Computed values

We ran r²SCAN+rVV10+SOC on In2Ga2PAs3 (P3m1) (+1.2% uniaxial strain along [0001]) and found that its cell volume per atom is 24.8 Å³ per atom.